Compound & Space group & Case & Theory & Remark & Result \\
\hline
Sn3GeSi2N8 & R3m & neutral Si-on-N antisite (next to 1 Ge), 28-atom cell & r2SCAN meta-GGA & - & largest displacement of a host atom 0.574 Å \\
hexagonal ordered W$_{0.5}$Mo$_{0.5}$SSe & P$\bar{6}$m2 & Cr$_{\mathrm{W}}$ (next to 6 S), 1 in every 6 substituted & r2SCAN meta-GGA & doubtful: it includes the strain energy of another functional's geometry & substitution energy 1.03 eV \\
hexagonal Ca1 Cu1 Sn1(10$\bar{1}$0) surface & P$\bar{6}$2m & 6.4 Å thin film & r2SCAN meta-GGA & - & average nearest-neighbor distance 2.771 Å; film thickness measured between the outermost atomic centers 5.065 Å; shortest interatomic distance d$_{min}$ 2.680 Å \\
hexagonal Fe1 Ni3 & P6$_3$/mmc & Al$_{\mathrm{Fe}}$, 1 in every 6 substituted & HSE06 hybrid DFT & doubtful: it includes the strain energy of another functional's geometry & substitution energy -1.10 eV \\
rhombohedral Al1 C2 O6 Rb1 & R$\bar{3}$ & Cd$_{\mathrm{Al}}$, 1 in every 4 substituted & DFT (PBEsol) & - & calculated largest E$_g$ near the Fermi energy 4.369 eV; calculated E$_{LUMO}$ − E$_{HOMO}$ 0.000 eV \\
monoclinic Au1 In3 Sr2 & Cm & Cd$_{\mathrm{In}}$ (site 3 of 3), 1 in every 12 substituted & optB88-vdW & doubtful: it includes the strain energy of another functional's geometry & substitution energy 0.15 eV \\
rhombohedral As1 La8 P3 Te4 & R$\bar{3}$m & P$_{\mathrm{i}}^{0}$, 32 atoms per supercell, pure elements as reference & r2SCAN meta-GGA & - & formation energy E$_f$ 1.24 eV \\
triclinic Co1 Ru3 Si4 Zr4 & P$\bar{1}$ & - & SevenNet-l3i5 (machine-learned potential) & doubtful: it relaxed to a cell whose proportions differ from the given one's by over 8% & volume per atom 16.0 Å^3/atom \\